Simulation summary

We ran r2SCAN on BaCr2O5 (barium chromium oxide) in Pmmn, no. 59 and found that its E_form is -2.43 eV/atom. We ran MACE-MPA-0 (machine-learned potential) on CoAu5In2Bi2 intermetallic in P3m1, no. 156 and found that its E_form is 0.01 eV/atom. When Hf3Ni intermetallic in I4/mmm, no. 139 is calculated with PET-OMat-S (machine-learned potential), the E_form is 0.03 eV/atom. When CoNiAs in P4/nmm is calculated with RPA@r2SCAN, the E_form is -0.20 eV/atom. We ran r2SCAN on NbVF6 (niobium vanadium fluoride) in Fm-3m, no. 225 (remark: not the ground state) and found that its E_form is -3.17 eV/atom. When InAl2B2As5 in P1, no. 1 (P1 order with 63% unlike pairs) is calculated with MS-PBEl (remark: doubtful: it includes the strain energy of another functional's geometry), the E_form is -0.14 eV/atom. When Mo3MnIn2C2 (molybdenum manganese indium carbide) in P3m1, no. 156 is calculated with r2SCAN, the E_form is -0.06 eV/atom. When HfSnPt2S8 (hafnium tin platinum sulfide) in P2/m, no. 10 is calculated with rVV10, the E_form is -0.75 eV/atom. When TiPbSe (titanium lead selenide) in P4/nmm, no. 129 is calculated with PET-OMAD-S (machine-learned potential), the E_form is -0.29 eV/atom. When NiCdF6 in R-3 is calculated with LDA (remark: doubtful: it includes the strain energy of another functional's geometry), the E_form is -1.87 eV/atom. We ran r2SCAN on Zr2Mo2C3 (zirconium molybdenum carbide) in R-3m, no. 166 and found that its E_form is -0.32 eV/atom. When Zr2Cu3AgGe4 (zirconium copper silver germanide) in C222, no. 21 is calculated with revTPSS (remark: doubtful: it includes the strain energy of another functional's geometry), the E_form is -0.32 eV/atom. When BeCdGeO4 in I-4 is calculated with RPA@r2SCAN, the E_form is -2.08 eV/atom. When Ca2Sc3S6 (calcium scandium sulfide) in C2/m, no. 12 is calculated with r2SCAN, the E_form is -2.33 eV/atom. When wurtsalt ZnZrN2 in P3m1 is calculated with PET-MAD-S 1.6 (machine-learned potential), the E_form is -1.17 eV/atom. We ran HSE06 on Ag5Sn3 intermetallic in C2/m, no. 12 and found that its E_form is 0.08 eV/atom.